DFT results

Compound & Symmetry & System & Functional & Remark & Energy of formation [eV] \\
\hline
AsGa7P6 & Cm & neutral missing P atom (v_{P}) (site 6 of 6), 28-atom supercell, elemental reference states & DFT (r2SCAN) & - & 3.74 \\
Cu3Pt5 & P1 & neutral missing Pt atom (v_{Pt}) (site 4 of 5), 24-atom host supercell, Cu-rich regime & r2SCAN+rVV10 & - & 1.29 \\
cuprous telluride (Cu2Te) & C2/m & neutral missing Cu atom (v_{Cu}) (9-fold site), 24-atom host supercell, Te-rich regime & r2SCAN+D3(BJ) & - & 0.20 \\
zinc metastannate (ZnSnO3) & Pnc2 & neutral missing O atom (v_{O}) (site 4 of 4), 40-atom supercell, elemental reference states & DFT (r2SCAN) & - & 3.48 \\
Cl6Fr2NaTl & Fm-3m & neutral antisite Tl on the Fr sublattice (Tl_{Fr}), 40-atom supercell, elemental reference states & r2SCAN+D3(BJ) & - & 2.52 \\
AlMg2Pt4Si3 & P-4m2 & neutral antisite Al on the Mg sublattice (Al_{Mg}), 40-atom supercell, elemental reference states & DFT (r2SCAN) & - & 1.15 \\
Ta4Ni3 & Cmmm & neutral Ta vacancy (14-fold site), 28-atom cell, Ni-rich & PET-OMat-S (machine-learned potential) & - & 1.53 \\
K3SiTe3 & C2/m & neutral missing Si atom (v_{Si}), 28-atom supercell, elemental reference states & DFT (r2SCAN) & - & 2.82 \\
Mo4S2Se5Te & Pm & neutral antisite Te on the Mo sublattice (Te_{Mo}) (next to 1 S, 3 Se and 2 Te), 24-atom supercell, elemental reference states & rVV10 & - & 4.73 \\
As7Ga2In5 & P1 & neutral antisite In on the As sublattice (In_{As}) (site 4 of 7), 28-atom supercell, elemental reference states & MACE-MPA-0 (machine-learned potential) & - & 1.51 \\
Cr3N & P312 & neutral antisite Cr on the N sublattice (Cr_{N}), 24-atom host supercell, N-rich regime & MS1 & doubtful: it includes the strain energy of another functional's geometry & 4.33 \\
Al5Ga3P8 & Amm2 & neutral H at an interstitial site (H_{i}), 32-atom supercell, elemental reference states & DFT-LDA & doubtful: it includes the strain energy of another functional's geometry & 1.51 \\
Mg2MnNi3 & P63/mmc & neutral missing Mn atom (v_{Mn}), 36-atom supercell, elemental reference states & hybrid DFT (HSE06) & doubtful: it includes the strain energy of another functional's geometry & 1.65 \\
HfMo14V & Cmmm & neutral missing Mo atom (Va_{Mo}) (site 2 of 6), 32-atom supercell, elemental reference states & hybrid DFT (HSE06) & doubtful: it includes the strain energy of another functional's geometry & 4.36 \\
GaIn5P6 & C222 & neutral missing P atom (v_{P}) (next to 1 Ga and 3 In), 24-atom supercell, elemental reference states & hybrid DFT (HSE06) & doubtful: it includes the strain energy of another functional's geometry & 2.89 \\
Hg3S4Zn & P-43m & neutral missing S atom (v_{S}), 32-atom supercell, elemental reference states & r2SCAN+SOC & doubtful: it includes the strain energy of another functional's geometry & 1.71 \\
Ru4IrNiAl4 & P4mm & neutral Ni-on-Ir antisite, 40-atom cell, from the pure elements & TM & doubtful: it includes the strain energy of another functional's geometry & 0.15 \\
Si5Sn7 & Pm & neutral missing Si atom (v_{Si}) (site 4 of 5), 24-atom host supercell, Si-rich regime & hybrid DFT (HSE06) & doubtful: it includes the strain energy of another functional's geometry & 2.26 \\
La2NiY & Pnma & neutral antisite La on the Y sublattice (La_{Y}), 32-atom supercell, elemental reference states & GAM & doubtful: it includes the strain energy of another functional's geometry & 0.09 \\
AuF6Sb & P-1 & neutral missing Au atom (v_{Au}), 32-atom supercell, elemental reference states & DFT (PBEsol) & - & -0.97 \\
InGa3PAs3 & Pmm2 & neutral Ga vacancy (next to 4 As), 32-atom cell, from the pure elements & DFT (r2SCAN) & - & 3.85 \\
AgHf5Sn3 & P63/mcm & neutral missing Sn atom (v_{Sn}), 36-atom supercell, elemental reference states & SevenNet-l3i5 (machine-learned potential) & - & 2.17 \\
NbW2ReSe8 & Imm2 & neutral Se vacancy (site 2 of 4), 24-atom cell, from the pure elements & r2SCAN+rVV10 & doubtful: it includes the strain energy of another functional's geometry & 2.97 \\
Mo4C3 & R3m & neutral Mo vacancy (site 2 of 4), 28-atom cell, Mo-rich & PET-OMAD-S (machine-learned potential) & - & 2.54 \\
As4S3SiY8 & R-3m & neutral antisite As on the S sublattice (As_{S}), 32-atom supercell, elemental reference states & DFT (PBEsol) & - & 1.27 \\
Ti2WIn & P4/mmm & neutral W vacancy, 32-atom cell, from the pure elements & PET-OMat-S (machine-learned potential) & - & 1.96 \\
Cl6CrCsV & P312 & neutral missing Cl atom (Va_{Cl}), 27-atom supercell, elemental reference states & WC & doubtful: it includes the strain energy of another functional's geometry & 2.97 \\
Sb8Te3 & C2/m & neutral Sb interstitial, 33-atom cell, Sb-rich & r2SCAN+D4 & doubtful: it includes the strain energy of another functional's geometry & 2.14 \\
MoNb2S8Ta & P-6m2 & neutral Nb self-interstitial (Nb_{i}), 48-atom supercell, elemental reference states & rev-vdW-DF2 & doubtful: it includes the strain energy of another functional's geometry & -2.19 \\
Mg2Pb5S7 & C2/m & neutral S self-interstitial (S_{i}), 42-atom supercell, elemental reference states & vdW-DF-cx & doubtful: it includes the strain energy of another functional's geometry & 1.27 \\
AsNi5Zr & P4/mmm & neutral missing Ni atom (v_{Ni}) (12-fold site), 28-atom supercell, elemental reference states & DFT (PBEsol) & - & 1.62 \\
IrSn4 & C2/m & neutral H at an interstitial site (H_{i}), 30-atom host supercell, Ir-rich regime & PET-MAD-S 1.6 (machine-learned potential) & - & 0.55 \\